DFT results

| Compound | Space group | System | experiment | Functional | Remark | E_vac − E_VBM [eV] |
|---|---|---|---|---|---|---|
| HfMoN2O2 | C2/m | (001) surface, 13.0 Å film | - | WC | - | 7.03 |
| ferroelectric lithium tantalate | - | (11-20) slab, t_film = 7.7 Å | - | PW91 | - | 7.07 |
| CdInAlS4 | - | neutral sulfur vacancy (VS) (next to 3 Cd and 1 In) in a sheet, 28-atom simulation cell | - | HSE06@PBE | doubtful | 5.42 |
| MgZn4S5 | R3m | (11-20) slab, t_film = 3.9 Å | - | HSEsol | - | 7.00 |
| Bi4Sb2Te9 | C2/m | 2D sheet, 2-layer-thick film | - | r2SCAN+rVV10 | - | 5.14 |
| Bi3Sb3Se4Te5 | - | 2D sheet | - | LDA | doubtful | 5.33 |
| InAl2PAs2 | Imm2 | (100) surface, 8.2 Å film | - | AM05 | - | 5.24 |
| Li2TaNbO6 | Amm2 | (010) slab, t_film = 9.8 Å | - | GGA-PBEsol | - | 7.60 |
| rhombohedral germanium telluride | - | (11-20) slab, t_film = 4.2 Å | - | PW91 | - | 4.69 |
| zinc blende gallium arsenide | F-43m | (110) slab, t_film = 6.0 Å | ionisation energy = 5.5 eV (zinc blende, single crystal, (110) face, cleaved in UHV) | r²SCAN | - | 5.21 |
| alpha-germanium | - | (001) slab, H-passivated thin film, t = 4.3 Å | - | PBE0@PBE | - | 6.24 |
| Al2AsSb | R3m | (11-20) slab, t_film = 14.6 Å | - | WC | - | 4.81 |